Calculated properties

compound  space group  system  theory  remark  result
Si(100)-(2×1) with coadsorbed NH₂ and H (one pair per dimer, all NH₂ along one edge of the dimer row)  -  band of the Mo-N stretch of NH bonded to Mo and Si (mixed with the Si-N stretch of NH bonded to Mo and Si; one mode per cell) at the reacting site after the step N-H* + MoO2Cl2 → N-MoO2Cl* + HCl, 1.2 nm² supercell  r2SCAN+rVV10  not checked against measurements; this method's intensities are noisy on Si and Ge, and weak ones by twofold or more; the product may have lower forms  IR intensity per cell from the dynamic dipole normal to the surface 70 km/mol
CHOH(ads) → COH(ads) + H(ads) on Si-terminated PtSi(011) (axes b < a < c)  -  -  optB88-vdW//rev-vdW-DF2  not checked against measurements; the surface itself rearranges  ΔrE for separately adsorbed species 0.36 eV
hafnon (HfSiO₄)  -  hydrogen interstitial (Hᵢ), M_tot = 1 μ_B at q = 0, M_tot = 0 μ_B at q = -1  DD-r2SCAN + one-dimensional multiphonon theory with HSE06 coupling  one charge is never the lowest (negative U); one vibration describes it poorly; other routes probably dominate; such values missed their lab check badly, and real capture can be far faster  direct NMP hole capture cross section, 300 K, charge state -1 2.3e-21 cm²
gas-phase reaction BCl2(OiPr) → BCl(OiPr) + Cl  -  -  ωB97M(2)//PBE0-D3(BJ)  not checked against measurements  bond strength as the dissociation enthalpy at T = 298 K 503.5 kJ/mol
TiN(111), with a full layer of NH in the places of the next N  -  band of the skeletal bend at NH bonded to three Ti (mixed with the antisymmetric Ti-N stretch of NH bonded to three Ti; Ti-N stretch of NH bonded to three Ti; 21 modes per cell), 0.9 nm² supercell  PBEsol  not checked against measurements; an idealized termination; less sure, as it couples to atoms that were held  IR intensity per cell from the dynamic dipole normal to the surface 0.0 km/mol
amorphous Al2O3 with 7.2 OH per nm²  -  reaction O-H* + RuCpEt(CO)2 → O-Ru(C5H5)(CO)2* + C2H6 (RuCpEt(CO)2 = dicarbonyl(cyclopentadienyl)(ethyl)ruthenium), 1.11 nm² cell  ωB97M-V//r2SCAN+rVV10  r2SCAN+rVV10 missed its lab check on barriers; one patch of a glass that a learned potential made; the saddle may be that of another motion; the slab has a lower form  ΔE‡ relative to the separated reactants 0.72 eV
reaction 1/2 [RhCl(PF3)2]2(g) + 1/2 H2O(g) → Rh(s) + 2 PF3(g) + 1/4 O2(g) + HCl(g)  -  -  RPBE//rev-vdW-DF2  this method missed its lab check, putting depositions too far uphill  electronic energy of reaction 2.09 eV; ΔG at 200 °C with each gas at 1 bar 0.19 eV; ΔG at 300 °C with each gas at 1 bar -0.15 eV; ΔG at 400 °C with each gas at 1 bar -0.49 eV
Mo(110) with half a monolayer of O adsorbed at three-fold hollows in a (2×1) pattern  -  surface Mo atom (bonded to O and 10 Mo, and to F of the adsorbate; 1.1 Å below the adsorbate-free surface's top heavy atom; one of 3 alike) beside intact adsorbed MoF6, areal coverage of 0.89 per square nanometer  r2SCAN on r2SCAN+rVV10 geometries  partly dissociated, with a bond stretched by over 18%; at best metastable, as a reacted form is lower; a bond of the surface opens  atoms-in-molecules (AIM) charge on Mo in the ground state 0.57 e; Bader charge on core-ionised Mo, counting the hole's positive charge 0.14 e; peak-to-peak variation of the initial-state molybdenum 3d5/2 shift among like atoms 0.38 eV
CsCl-type TiRe  -  -  r2SCAN + Boltzmann transport  this method missed its lab check  ρph(295 K) 6.56 uOhm cm; ρph(373 K) 8.49 uOhm cm; ρph(673 K) 15.8 uOhm cm
cubic Al  Fm3̄m  substitutional Hf on the Al site at the 1/2⟨110⟩ edge dislocation, b = 1/2⟨110⟩, line direction ⟨112⟩, slip plane (111), defect spacing of 9.8 Å along the line  PBEsol  -  shortest bond length of Hf at the dislocation core 2.84 Å; Löwdin charge on Hf at the dislocation core 0.07 e; distance of the lowest-energy site from the dislocation core centre 3.6 Å; excess Voronoi volume of its most stable site in the clean dislocation core 5.2 %
dissociation of Ru(acac)2* into Ru(acac)* and acac* on the Ru(101̄1) surface  -  acac: acetylacetonate  optB88-vdW//rev-vdW-DF2  the same calculation in rev-vdW-DF2 missed its lab check; no saddle, and the path may rise further  maximum energy along the proposed reaction path, relative to the adsorbed reactant 0.97 eV
the gas-phase dissociative ionization e⁻ + TaF3Cl2 → TaF2Cl2 + F⁺ + 2 e⁻  -  -  CCSD(T)//ωB97X-D3(BJ)  not checked against measurements  thermodynamic threshold (T = 0 K) 23.06 eV